Simulation summary

DFT (r2SCAN) gives W₄Nb₄AuBi₉O₃₆ [No. 6] a magnetization M of 0.00 μB/atom.
DFT (r2SCAN) gives SrCa2Ru2Al2B [P4/mmm] a magnetization M of 0.00 μB/atom.
DFT (r2SCAN) gives Zr₅Li₂N₆ [No. 166] a magnetization M of 0.00 μB/atom.
DFT (r2SCAN) gives Y₂Ca₅O₈ [No. 12] a magnetization M of 0.00 μB/atom.
DFT (r2SCAN) gives K3Li4Ba4Zn4InF24 [P-43m] a magnetization M of 0.00 μB/atom.
DFT (PBEsol) gives AuLa₂ [No. 62] a magnetization M of 0.00 μB/atom.
DFT (r2SCAN) gives LaSc4S6 [Cmcm] a magnetization M of 0.00 μB/atom.
r2SCAN+rVV10 gives Be₂TeSe [No. 33] a magnetization M of 0.00 μB/atom.